Computed values

Formula  Space group  System  Theory  Remark  Result
Zn₃CdSe₃Te  Pmm2  -  HISS  -  calculated smallest direct gap 2.162 eV
BeHgZn2S4  R3m  -  DFT (r2SCAN)  -  volume 20 Å³/atom
LiNaK₂TeSe  I2₁2₁2₁  -  DFT (PBEsol)  doubtful  hole mass (harmonic mean over directions) 0.729 m_e
InSc₂YN₄  Cmmm  -0.5% biaxial strain in the (001) plane  sX-LDA  -  volume 12 Å³/atom
Zn4Mg2Se4TeS  Cm  -  PET-MAD-S 1.6 (machine-learned potential)  -  formation energy -1.0 eV/atom
SnCuAu₂  R3m  -1% biaxial strain in the (10-10) plane  DFT (r2SCAN)  -  lattice constant c 13.97 Å; density 12.68 g/cm³; mean distance to the nearest neighbour 2.630 Å; shortest distance from Cu to its first shell of neighbours 2.612 Å; longest distance from Cu to its first shell of neighbours 2.684 Å; strain normal to the (10-10) plane 1.754 %
CuRh₂Si  P4/mmm  -  AM05  -  density of states within about 0.2 eV of the Fermi level 0.412 states/eV per atom; mean Fermi velocity 4.584 10⁵ m/s
Ga2STe2  Imm2  at 6 GPa  hybrid DFT (HSE06)  -  calculated band gap 1.7 eV
TaNaOCl₄  C2  -  r²SCAN+D3(BJ)  doubtful  hole mass (harmonic mean over directions) 2.779 m_e
ScLa₃S  Pm3̄m  -  DFT (LDA)  -  shear modulus (Hill average) 26.74 GPa; Young's modulus (Hill average) 68.98 GPa; elastic constant C11 126.7 GPa; elastic constant C12 18.70 GPa; elastic constant C44 16.01 GPa; Poisson's ratio (Hill average) 0.290
AcAgPH  P4/nmm  -  hybrid DFT (HSE06)  -  calculated smallest direct gap 0.584 eV
Zr₃GeO₈  Pmmm  -  DFT (r2SCAN)  -  lowest optical phonon at the zone centre (negative if imaginary) 67.70 cm⁻¹; mean electronic relative permittivity 4.694; long-wavelength refractive index (mean over directions) 2.167
K2NiF4-type SnBa₂O₄  -  -0.8% biaxial strain in the (001) plane  optB88-vdW  -  calculated band gap 2.3 eV
Mo₆Ta₂Ti  P3̄1m  -  PET-OMat-S (machine-learned potential)  -  volume 16 Å³/atom
Al₂Pt₂Ir  P3̄m1  -  DFT (PBEsol)  -  density of states within about 0.2 eV of the Fermi level 0.241 states/eV per atom; shear modulus (Hill average) 84.85 GPa; Young's modulus (Hill average) 223.4 GPa; elastic constant C11 327.8 GPa; elastic constant C12 153.9 GPa; elastic constant C13 136.2 GPa
CaCu2As2  P-3m1  -  DFT (r2SCAN)  -  volume 19 Å³/atom
delafossite PdRhO₂  -  -  DFT (PBEsol)  -  density of states within about 0.2 eV of the Fermi level 0.164 states/eV per atom; mean Fermi velocity 5.355 10⁵ m/s
TlHBr  Immm  -  hybrid DFT (HSE06)  -  calculated smallest direct gap 3.398 eV
NaLiSn2Br6  R3  -  DFT (LDA)  -  calculated smallest direct gap 2.344 eV
Mg₄SiGeO₈  P3m1  -  DFT (r2SCAN)  -  volume 11 Å³/atom
ordered Hf₀.₅Zr₀.₅O₂  P2₁/c  -  DFT (PBEsol)  without LO-TO splitting  highest zone-center phonon frequency 784 cm-1
Na₂Cs₄PAs  P6̄m2  -  DFT (r2SCAN)  -  lowest optical phonon at the zone centre (negative if imaginary) 30.48 cm⁻¹
BaV2O6  C2/m  -  PET-OMat-S (machine-learned potential)  -  lowest optical phonon at the zone centre (negative if imaginary) 62.97 cm⁻¹
CuCd2GaSe4  I-4  on the lattice of CuCd2GaS4  hybrid DFT (HSE06)  -  lowest optical phonon at the zone centre (negative if imaginary) 16.29 cm⁻¹